Formula, Space group, Case, Method, Remark, Result
SiCl₄(ads) on NiSi₂(111) with Si termination, -, -, rev-vdW-DF2, this method missed its lab check, "adsorption energy E_ads (negative = bound) -0.40 eV; formation energy taking HCl(g), SiH₄(g) and H₂(g) as reference states -3.56 eV"
dissociation of adsorbed RhCl₂ into adsorbed RhCl and Cl on Rh(211), -, -, r2SCAN+rVV10//rev-vdW-DF2, the same calculation in rev-vdW-DF2 missed its lab check; the slab's lower magnetic state isn't used, "forward barrier E_a,fwd, referenced to the adsorbed reactant 0.13 eV"
GaAs, -, "point defect V_As, charge state +1", r2SCAN, such values missed their lab check; one k-point can split like atoms by about 0.3 eV, "initial-state As 3d core-level binding-energy shift relative to the perfect crystal, averaged over 2 atoms 3.8 Å from the defect center 0.25 eV; initial-state As 3d core-level binding-energy shift relative to the perfect crystal, averaged over 2 atoms 3.9 Å from the defect center 0.13 eV; mean As 3d BE shift vs. defect-free bulk in the initial-state approximation (2 atoms 4.0 Å from the defect centre, lower-valued of 2 groups at this distance) 0.10 eV; initial-state ΔE_B(As 3d) w.r.t. perfect crystal (avg. of 4 atoms at r = 4.0 Å from defect center, higher-valued of 2 site types at this r) 0.39 eV; initial-state As 3d core-level binding-energy shift relative to the perfect crystal, averaged over 2 atoms 4.1 Å from the defect center 0.35 eV"
SrIrIn₂, Cmcm, r2SCAN-optimized geometry with lattice parameters a < c < b, HSE06, -, areal ballistic conductance for transport normal to the (001) plane 0.464 ×10¹⁵ S/m²; areal ballistic conductance for transport normal to the (100) plane 0.518 ×10¹⁵ S/m²; areal ballistic conductance for transport normal to the (010) plane 0.262 ×10¹⁵ S/m²; areal ballistic conductance for transport normal to the (110) plane 0.495 ×10¹⁵ S/m²; areal ballistic conductance for transport normal to the (101) plane 0.507 ×10¹⁵ S/m²; areal ballistic conductance for transport normal to the (011) plane 0.425 ×10¹⁵ S/m²
non-crystalline Al₂O₃, -, "reaction Al-O + NH3 → Al-NH2 + H-O of one molecule with one Al-O bond, single typical site: bond length 1.77 Å, Al under attack with 4 O neighbors, departing O with 3 Al neighbors and angles to the bond of 115° and 118°", PBE0-D3(BJ) on r2SCAN+rVV10 geometries, a learned potential made the glass; the attacked bond doesn't fully break, computed supercell band gap at Γ in the product state 5.98 eV
"free-standing Hf₀.₅Zr₀.₅O₂ slab (parent phase: monoclinic P21/c, orientation: (001), cation layers: 12)", -, "bare, with alternating planes of hafnium and zirconium", r2SCAN+rVV10, not checked against measurements, ECoN in cation layer 7 (numbered from the side with the higher vacuum level) 6.7; ECoN in cation layer 8 (numbered from the side with the higher vacuum level) 6.7; ECoN in cation layer 9 (numbered from the side with the higher vacuum level) 6.7; ECoN in cation layer 10 (numbered from the side with the higher vacuum level) 6.6; ECoN in cation layer 11 (numbered from the side with the higher vacuum level) 6.3; ECoN in cation layer 12 (numbered from the side with the higher vacuum level) 4.9
monoclinic HfO₂, P2₁/c, "(N_O + C_O) complex, charge +2, spin 1/2, on the O site with 3 Hf at a mean 2.08 Å and the O site with 3 Hf at a mean 2.08 Å, about C1 symmetry, nucleus: O with 4 Hf at 2.07 to 2.31 Å, 4.05 Å from the atom with the most spin", DD-PBE0 on HSE06 geometries, -, ¹⁷O hyperfine coupling (A_xx + A_yy + A_zz)/3 -6.76 MHz; uniaxial hyperfine constant b of the oxygen-17 nucleus (A∥ = a + 2b) -2.46 MHz; ¹⁷O quadrupole coupling constant 0.80 MHz; spin density integrated over the atom's Voronoi cell 0.018 electrons
Ge(100)-(2×1):Cl with one Cl on each dimer atom, -, "etch step (*Ge)GeCl3 + Cl(g) → *Ge• + GeCl4(g) (Cl• breaking the last Ge-Ge back bond; once the site has reacted with 2 Cl2), simulation cell with a 1.28 nm² cross-section parallel to the surface", transition-state theory on r2SCAN+rVV10, this method missed its lab check on barriers; includes the strain of a crowded layer; semilocal DFT tends to lower or remove radicals' barriers, "lg(k/s⁻¹) at 25 °C, reactant already adsorbed 7.0; lg(k/s⁻¹) at 250 °C, reactant already adsorbed 9.2; lg(k/s⁻¹) at 600 °C, reactant already adsorbed 10.4"
Si, Fd3̄m, "C interstitial at the Lomer dislocation, Burgers vector 1/2⟨110⟩, line along ⟨110⟩, glide plane (001), core structure: 5/7 ring, one defect per 15.4 Å of line", r2SCAN, the crystal between the cell's cores is strongly sheared, "d_NN(C), bulk, q = 0 1.73 Å; Löwdin partial charge of C in the bulk for the 0 charge state -1.02 e; relaxation volume in the bulk, charge state 0 7.9 Å^3"
"hydroxylated monoclinic ZrO2(-111), with 4.5 bridging OH per nm²", -, "surface O atom (bonded to H and 3 Zr; 1.0 Å below the adsorbate-free surface's top heavy atom) beside reacted NF3 (split into NO (with O from the slab, with no bond to the surface) and 3 × F (on Zr)), coverage 0.75 per nm²", r2SCAN+rVV10, other products may be lower, O-H bond distance 0.97 Å; shortest O–Zr bond 2.25 Å; maximum O–Zr bond length 2.33 Å
second transition state in the aqueous oxidation of the Si-Si bond of SiH(OSiH3)2-SiH3 (a cluster model of silicon's native oxide) by peracetic acid, -, "3 further explicit waters, etchant at 1 mol/L, multistep oxidation; at this point: Si-O forms, Si-Si breaks, O-O breaks and 2 H transfers", ωB97M-V/SMD//B3LYP-D4, -, Wiberg bond order between the central Si and the leaving Si 0.72; IAO charge on the central Si atom 1.30 e; IAO-derived partial atomic charge on the Si being displaced 0.31 e
isolated Si⁰–Re⁰ atom pair, -, "lowest electronic state found, relative to the separated-atom limit", scalar-relativistic LDA, not checked against measurements, energy relative to the separated atoms at R = 0.25 Å 9784.5 eV; energy relative to the separated atoms at R = 0.3 Å 6226.8 eV; energy relative to the separated atoms at R = 0.35 Å 4168.3 eV; energy relative to the separated atoms at R = 0.4 Å 2897.6 eV; energy relative to the separated atoms at R = 0.45 Å 2059.2 eV; energy relative to the separated atoms at R = 0.5 Å 1482.8 eV
gas-phase DEA channel ZnCl(O₂CH) + e⁻ → Zn(O₂CH)⁻ (rearranged) + Cl, -, -, PBE0-D3(BJ)//ωB97X-D3(BJ), not checked against measurements, reaction threshold energy from thermochemistry at 0 K 2.43 eV
isolated K⁰–Ir⁰ atom pair, -, "classical trajectories on the repulsive branch of the lowest potential curve found, at the stated c.m. energy", scalar-relativistic LDA, not checked against measurements, σ_m at 100 eV 4.08 Å²; σ_m at 300 eV 2.63 Å²; σ_m at 1000 eV 1.47 Å²; σ_m at 3000 eV 0.770 Å²
"amorphous WO₃, OH coverage 4.1 nm⁻² (native WOx model)", -, "reaction RuCpEt(CO)2 → Ru(C5H5)Et(CO)* + CO (RuCpEt(CO)2 = dicarbonyl(cyclopentadienyl)(ethyl)ruthenium), cell footprint 1.46 nm²", rev-vdW-DF2//r2SCAN+rVV10, "not checked against measurements; may be too low, as electrons probably enter the slab's coarsely sampled conduction band; one patch of a glass that a learned potential made", energy change of reaction from isolated reactants to adsorbed products 0.85 eV; ΔE_rxn (separated reactants → separated products) 0.99 eV; energy required to desorb the gaseous product 0.14 eV
a-InGaZnO₄ obtained at a quenching rate of 270 K ps⁻¹, -, "O atom (neighbours Ga at 1.93 Å (which has 4 O), Ga at 2.00 Å (6 O), In at 2.23 Å (5 O), In at 2.55 Å (5 O); 2.48 Å from the defect) at an O vacancy (charge 0; the missing O was bonded to 1 In, 1 Ga and 2 Zn; nearest metals Zn at 1.8 Å, Ga at 1.9 Å, In at 2.0 Å, Zn at 2.5 Å and Zn at 3.7 Å)", LAK with a full core hole on r2SCAN geometries, such values missed their lab check; a learned potential made the glass, shift in the O K-edge absorption threshold with respect to the same atom without the defect -0.66 eV; O K-edge XAS centroid shift vs. the same atom in the defect-free structure -0.42 eV
clean (0001) surface of cobalt, -, "reaction HfCp(OMe)3 → C8H13HfO3* + H* (by C-H scission; HfCp(OMe)3 = (cyclopentadienyl)trimethoxohafnium), cell footprint 0.84 nm²", r2SCAN+rVV10, not checked against measurements, "energy change from isolated reactants to adsorbed products, surface annealed -2.12 eV"
isolated Ca⁰–Cr⁰ atom pair, -, "lowest electronic state found, relative to the separated-atom limit", scalar-relativistic PBE0, not checked against measurements, energy relative to the separated atoms at R = 0.5 Å 936.9 eV; energy relative to the separated atoms at R = 0.6 Å 536.8 eV; energy relative to the separated atoms at R = 0.7 Å 295.7 eV; energy relative to the separated atoms at R = 0.8 Å 172.1 eV; energy relative to the separated atoms at R = 0.9 Å 109.9 eV; energy relative to the separated atoms at R = 1 Å 70.66 eV
gas-phase dissociative electron attachment e⁻ + Sn(O)Me2 → SnMe2⁻ + O, -, -, r2SCAN-D4//ωB97X-D3(BJ), not checked against measurements, reaction threshold energy from thermochemistry at 0 K 2.91 eV
silicon dangling bond back-bonded to three carbon atoms near the interface of Al₂O₃ with the (0001) face of 4H-SiC, -, "0.8 Å into the 4H-SiC from interface 1, the Si face, (0001), of 4H-SiC against Al2O3, total charge 0, reaction: Si• + HF → Si-F + H", LC-ωPBE, one path at one site in one model; not checked against measurements, E_FS − E_IS 0.15 eV
a-HfO₂/a-In₂O₃ stack, -, O atom (bonded to 3 In at 2.05 to 2.16 Å; 2.5 Å from the defect's centre; 2.7 Å into the amorphous In2O3 from the interface) at an O vacancy with added NH (charge +2; 1.3 Å into the amorphous In2O3 from the interface) in a stack, HSE06, one small model of the interface; includes a wider rearrangement of the stack, ground-state IAO charge of O -0.83 e
"AlN (0001) growth surface, 2×2, with N adatoms and H surface coverage", -, "reaction In(CH3)3(g) + H* → In(CH3)2* + CH4(g) (exchange with a surface group; the molecule's C atom bonds to the surface group's H atom, and the rest of the molecule stays on the surface) at a surface N adatom, cell cross-section 1.00 nm² parallel to the surface", HSE06-D3(BJ)//r2SCAN+rVV10, not checked against measurements; a higher saddle may lie on the way, activation energy with respect to the adsorbed reactant 1.51 eV; apparent activation energy (TS relative to the separated reactants) 0.27 eV; reverse reaction barrier relative to the adsorbed product state 1.49 eV
cubic boron phosphide, -, substitutional zinc on the boron site, HSE06, "unreliable, as a larger cell changes the relaxation energy greatly; not checked against measurements", mean phonon energy ħω for electron capture at q = 0 79 meV
wurtzite-structure ZnO with 25% of its cation sites occupied by Ca, -, "(0001) film, +1% biaxial strain, one Zn₃₆Ca₁₂O₄₈ SQS", r2SCAN+rVV10, -, density 4.846 g/cm³; effective polar phonon frequency perpendicular to the c axis 389 cm⁻¹; c-axis effective polar phonon wavenumber 321 cm⁻¹
"polar orthorhombic (Pca21) HfO2 with Ce on 6.25% of the cation sites, with the dopants filling adjacent cation planes in turn, normal to the polar phase's b axis", -, "stress-free, Hf30Ce2O64 cell, uniform polarization reversal with oxygen crossing the cation planes, through Pbcm", PBEsol, the same calculation in r2SCAN+rVV10 missed its lab check; real films switch at far lower fields, "intrinsic E_c from the steepest slope of the path (forward) 17.2 MV/cm; intrinsic coercive field for backward switching, from the steepest slope of the energy path 17.2 MV/cm"
the aqueous oxidation of the In-Sb bond of In(OH)2(H2O)-SbH2 (a cluster model of InSb) by H2O2, -, "3 further explicit waters, etchant at 1 mol/L, multistep oxidation", ωB97M-V/C-PCM//B3LYP-D4, "this method missed its lab check; probably too high, as this functional overestimates saddles with a long O-O bond; the metal has fewer neighbors than in many solids, so may react far more easily than its film; the metal may hold too few waters; ωB97M-V's barriers on metals are below measured ones", ΔG‡ at 25 °C (maximum rise in G from the reactants or any prior minimum) 122.0 kJ mol⁻¹; per-bond log10 TST rate (rate in s⁻¹) for 1 M etchant at T = 25 °C -8.6
loss of H⁻ from GaHI₂ on gas-phase electron attachment to leave neutral GaI₂, -, -, r2SCAN-D4//ωB97X-D3(BJ), not checked against measurements, reaction threshold energy from thermochemistry at 0 K 2.25 eV
gaseous CF3CN⁺, -, "doublet, cation of: trifluoroacetonitrile", ωB97X-D3(BJ), -, lowest Hirshfeld spin population on a single C atom 0.01; maximum Hirshfeld atomic spin population for C 0.36; net Hirshfeld spin population at the N site 0.60
NH₂⁻ + AlCl(NH₂) fragmentation channel in DEA to gaseous AlCl(NH₂)₂, -, -, B2GP-PLYP-D3(BJ)//ωB97X-D3(BJ), not checked against measurements, reaction threshold energy from thermochemistry at 0 K 3.89 eV
aqueous cleavage of the Si-O bond of Si(OH)2-O in the ring Si(OH)2O(Si(OH)2O)2 (a cluster model of strained SiO2) by HF with H3O⁺, -, "3 additional explicit water molecules, 1 M preassociated etchant, associative pathway", B3LYP-D4/C-PCM, this method missed its lab check, Gibbs energy change at 25 °C on going from the structure at the foot of the ωB97M-V barrier to the one at its top 42.1 kJ mol⁻¹
FeAl₆, Cmcm, "DFT-r2SCAN optimised structure, b_0 < a_0 < c_0", LAK + Boltzmann transport with a constant mean free path, the same calculation in r2SCAN missed its lab check; so anisotropic that a polycrystal's value can lie far from the mean, apparent carrier concentration from the magnitude of the mean Hall coefficient at 295 K 3.33 ×10²² cm⁻³; μ_H/λ at 295 K (mean free path λ in nm) 0.819 cm²/(V s)
amorphous In-Ga-Zn-O (In:Ga:Zn = 1:3:6), -, "O atom (neighbours Zn at 1.91 Å (which has 4 O), Zn at 1.96 Å (4 O), Zn at 1.97 Å (4 O), Zn at 2.09 Å (5 O)), pristine structure from quench run 4, 1 eV line broadening, absolute energy scale set by the measured peak of ZnO", LAK with a full core hole on r2SCAN geometries, not checked against measurements; a learned potential made the glass, absolute height of the 1st of 2 peaks in the oxygen K-edge absorption spectrum 1.11 Mb; X-ray absorption cross-section σ at the 2nd of 2 O K-edge peaks 0.49 Mb